DFT results

formula	symmetry	system	theory	result
triclinic Ti7Ta8WC16	P-1	-	r2SCAN meta-GGA	magnetic moment per atom 0.00 μB/atom
cubic OsAl	Pm-3m	-	r2SCAN meta-GGA	modulus of rigidity (G) 133 GPa; Young's modulus E 340 GPa
CuTa2Te4	Pm	-	r2SCAN+rVV10	cell volume per atom 24.2 Å³/atom
orthorhombic TlTiWO5F (010)	Ima2	-	r2SCAN meta-GGA	IP 7.61 eV
orthorhombic MgTa2N4	Cmcm	-	r2SCAN meta-GGA	cell volume per atom 11.1 Å³/atom
Pd2AuBi	Fm-3m	(111) surface	r2SCAN+rVV10	γ_surf 1.19 J m⁻²
hexagonal Li2CuP (0001)	P63/mmc	-	RPBE	E_ad of N using RPBE 1.43 eV
orthorhombic Zn2TaN3	Cmc21	-	r2SCAN meta-GGA	shallow-acceptor binding energy (hydrogenic effective-mass model) 193.5 meV; effective Bohr radius of a hydrogenic acceptor 3.1 Å; hydrogenic donor binding energy 91.5 meV; hydrogenic donor radius 6.4 Å; ε_static (point-charge screening) 12.1
tetragonal SmOI (001)	P4/nmm	-	band alignment (HSE06, as a correction to r2SCAN+rVV10)	HSE06 driving force for photocatalytic H₂ evolution at pH 7 1.67 eV; HSE06 driving force for water oxidation at pH 7 1.66 eV; HSE06 limiting driving force for water splitting at pH 7 on the most stable surface 1.66 eV
tetragonal Li2ZnSnS4	I-4	-	r2SCAN meta-GGA	hydrogenic donor binding energy 116.5 meV; hydrogenic donor radius 8.4 Å; ε_static (point-charge screening) 7.4
tetragonal Zn3P2S8	P-4n2	-	r2SCAN+rVV10	incompressibility 44 GPa
ThSi2-type YSi2 (107)	-	-	r2SCAN+rVV10	γ_surf 0.78 J m⁻²